{"compound": "KY2Th6Al14Te2", "space_group": "R-3m", "method": "r2SCAN", "work function of the lowest termination of the easiest face [eV]": 1.03}